First-principles data

Compound & Space group & Case & Method & Remark & Result \\
\hline
Ag3TaS4 & P-43m & - & r2SCAN and r2SCAN+rVV10 & - & maximum polar LO phonon wavenumber 383 cm-1 \\
K₃(B₁₂H₁₂)Br & R3̄m & conduction electrons & r2SCAN + spin-orbit coupling & - & (S²σ/τ)_max at room temperature 2.8 ×10¹⁰ W/(m K² s); (S²σ/τ)_max at T = 600 K 9.4 ×10¹⁰ W/(m K² s); (S²σ/τ)_max at T = 900 K 18 ×10¹⁰ W/(m K² s) \\
Ba₃Si₂As₄ & C2/c & at 600 K & r2SCAN+rVV10 & - & a-axis lattice thermal conductivity of a single 100 nm grain 0.68 W m-1 K-1; b-axis lattice thermal conductivity of a single 100 nm grain 0.57 W m-1 K-1; lattice contribution to the thermal conductivity along c within one grain of size 100 nm 0.59 W m-1 K-1 \\
Sr3CoN3 & P63/m & - & r²SCAN & may be too low, without LO-TO splitting & maximum phonon frequency 634 cm-1 \\
PtGeSe3 & C2/m & electrons & r2SCAN + spin-orbit coupling & The undoped crystal's own electrons and holes change the coefficient by 10 μV/K or more up to 10¹⁸ per cm³ at 900 K, and the second set's often at heavier doping and lower temperature too. Those values hang on the gap, and on giving electrons and holes the same relaxation time. r2SCAN usually makes a gap too narrow. HSE06 gives these bands a gap of 1.34 eV & thermopower S with 1e+18 carriers/cm³ at 900 K -461 μV K⁻¹; thermopower S with 1e+19 carriers/cm³ at 900 K -342 μV K⁻¹; thermopower S with 1e+20 carriers/cm³ at 900 K -178 μV K⁻¹; thermopower S with 1e+21 carriers/cm³ at 900 K -101 μV K⁻¹ \\
SrGeF₆ & R3̄ & - & r²SCAN & - & electron–LO-phonon coupling constant α_e 4.64; electron polaron binding energy 212 meV; e⁻ polaron eff. mass 2.1 m_e; average LO phonon energy 43 meV \\
BiInO₃ & R3c & - & r²SCAN & - & longitudinal e_max 4.17 C m⁻²; piezoelectric coefficient d_33 maximized over crystal orientation 103 pC/N; largest piezoelectric shear constant d 195 pC/N; absolute value of the hydrostatic piezoelectric charge coefficient 28.0 pC/N; maximum longitudinal piezoelectric voltage coefficient g_33* 142 mV m/N; maximum k_t² 36.6 % \\
Sr₃Sn₂MoO₉ & C2/m & - & r2SCAN+U & - & E_f -2.55 eV per atom \\